Simulation summary

## In2GeSTe2 (space group P3m1), (11-20) surface, 4.1 Å film
HSE06 hybrid DFT results
theoretical lowest direct bandgap: 1.200 eV